Calculations on a Mg dopant on a Ti site (10-fold site) in orthorhombic Ti3Co5 (Cmmm) (1 in every 12 substituted) with PET-OMat-S (machine-learned potential) yield a substitutional energy of 1.5 eV.
With DFT-r2SCAN, we obtain for a (110) film of Co2Pt (about 7 Å thick ({100} on the underlying cubic axes), with Fe for the outermost Co) a calculated energy gap of 0.0 eV.
With DFT-PBEsol, we obtain for a (110) slab of tetragonal AuSn5P4 (I4/mmm) (11.1 Å thick layer) a density of states within about 0.2 eV of the Fermi energy of 0.420 states/eV per atom.
With GW (G₀W₀@PBEsol), we obtain for neutral Cd on the Mg site in monoclinic MgCdZn2O4 (P2/m) (32-atom host supercell) a calculated largest Eg near the Fermi energy of 1.725 eV and a calculated E_LUMO − E_HOMO of 1.725 eV.
Calculations on an Ag dopant on a Rh site (6-fold site) in cubic Yb4Rh7Sb6 (Im-3m) (1 in every 14 substituted) with DFT-r2SCAN yield a unit cell dimension a of 8.783 Å, a doped-site bond distance d_avg, averaged over the 6 nearest neighbours of 2.879 Å and a volume change per atom of 2.204 %.
With DFT-PBEsol, we obtain for trigonal Y3GeTe2 (P-3m1) (remark: without LO-TO splitting) a highest-frequency Γ mode without LO–TO splitting of 198 cm⁻¹.
Calculations on a (100) slab of tetragonal Nb2Pd (I4/mcm) (9.5 Å thick layer) with BEEF-vdW yield a density of states within about 0.2 eV of the Fermi energy of 1.198 states/eV per atom.
Calculations on a neutral Ag vacancy (site 4 of 5) in monoclinic NiAg5Cu6Sn4 (Pm) (32-atom supercell, elemental reference states) with PET-OMat-S (machine-learned potential) yield a defect formation enthalpy ΔHf of 0.2 eV.
Calculations on a vanadium dopant on an Al site in chalcopyrite silver aluminum sulfide (1 in every 8 substituted) with DFT-r2SCAN yield a total magnetization of the cell of 2 Bohr magnetons and a largest local magnetic moment (spin contribution) of 1.757 Bohr magnetons.
With PBEsol+SOC, we obtain for PrCo2Si2 (I4/mmm) a density of states within about 0.4 eV of the Fermi energy of 1.777 states/eV per atom, a largest local magnetic moment (spin contribution) of 1.706 Bohr magnetons and a magnitude of the largest atomic orbital magnetic moment of 1.420 Bohr magnetons.
Calculations on a neutral Te vacancy in tetragonal Ba2SeTe (P4/mmm) (32-atom host supercell) with DFT-PBEsol (remark: doubtful: the moment doesn't fit the electron count, so bands are partly filled on this k-mesh) yield a total magnetization of the cell of 1.466 Bohr magnetons and a largest local magnetic moment (spin contribution) of 0.040 Bohr magnetons.
With DFT-r2SCAN, we obtain for hexagonal HfZrAsP (P-6m2) a density of states within about 0.2 eV of the Fermi energy of 0.256 states/eV per atom.
Calculations on a (100) slab of tetragonal Au2Cu2SnSb (I4mm) (4.2 Å thick layer) with r2SCAN+D3(BJ)-ATM+SOC yield a γ_surf of 0.9 J/m².
With DFT-r2SCAN, we obtain for a neutral P vacancy (site 1 of 2) in triclinic sodium calcium pyrophosphate (P-1) (48-atom host supercell) a total magnetization of the cell of 5 Bohr magnetons and a largest local magnetic moment (spin contribution) of 1.340 Bohr magnetons.
Calculations on the (11-20) surface of VB3 (R-3m) (5.8 Å film) with DFT-PBEsol yield an electron work function of 4.9 eV.
With MS1, we obtain for the (110) surface of BaSrPdAg (F-43m) (8.1 Å film) an electron work function of 2.3 eV.
With r2SCAN+rVV10, we obtain for neutral Sn on the Se site in monoclinic TiSn3S6Se2 (C2) (24-atom supercell, elemental reference states) a defect formation enthalpy ΔHf of 1.0 eV.
With MACE-MPA-0+D3(BJ) (machine-learned potential), we obtain for orthorhombic ZrTi2GeO8 (Cmm2) an enthalpy of formation of -2.9 eV per atom.
With DFT-PBEsol, we obtain for Pd substituting for Cd in chalcopyrite CdSiAs2 (I-42d) (1 in 10) a substitutional energy of 0.6 eV.
With DFT-PBEsol, we obtain for a (110) slab of orthorhombic SrScAgSeTe2 (Cmcm) (8.1 Å thick layer) a calculated smallest valence-to-conduction band gap at the same k-point of 1.289 eV.
Calculations on CaAu5Ga (I-4m2) with revTPSS yield a density of states within about 0.4 eV of the Fermi energy of 0.352 states/eV per atom.
With DFT-PBEsol, we obtain for a Li dopant on a Ni site (site 3 of 3) in tetragonal FeNi6 (I4/mmm) (16.7% Li substitution) a unit cell dimension a of 2.448 Å, a cell parameter along the c axis of 25.22 Å, a doped-site bond distance d_avg, averaged over the 12 nearest neighbours of 2.557 Å and a volume change per atom of 3.006 %.
With DFT-r2SCAN, we obtain for tetragonal RbHI2 (I4/mcm) an enthalpy of formation of -1.0 eV per atom.
With DFT-r2SCAN, we obtain for a (11-20) slab of trigonal Ba2H3I (P-3m1) (11.1 Å thick layer) an electron affinity (EA) of 0.9 eV.